Computed values

Within HISS, P on N's site in β-Si3N4 (P63/m) (on the N site with 3 Si neighbours at a mean 1.73 Å, net spin 1 μB at charge +1 and 0 μB at charge 0, in a metastable form at charge 0) (remark: one charge is never the lowest (negative U); such values missed their lab check) is found to have a PL FWHM (0 K, electron capture, initial charge +1) of 0.64 eV and an emission linewidth at 0 K for hole capture by the 0 charge state of 0.60 eV.